HfIrCoAl (F-43m) was studied in DFT-r2SCAN, where its net magnetization equals 0.25 Bohr magnetons per atom. Ti3Ru2Ga (P4/mmm) (on the lattice of Ti3Fe2Ga) was studied in DFT-HSE06, where its min. optical phonon freq. at Γ (imag. as negative) equals 129.8 cm^-1. Ba₃Ti₂S₆ (I4/mmm) ((001) plane strained biaxially by -0.5%) was studied in DFT-r2SCAN, where its DOS near EF (about ±0.4 eV) equals 0.534 states/eV per atom, its degree of spin polarisation around EF equals 66.79 % and its maximum atom-resolved spin moment equals 0.589 μB. In2Al2PAs3 (P3m1) (+1.2% biaxial strain in the (10-10) plane) was studied in PET-MAD-S 1.6 (machine-learned potential), where its min. optical phonon freq. at Γ (imag. as negative) equals 44.19 cm^-1.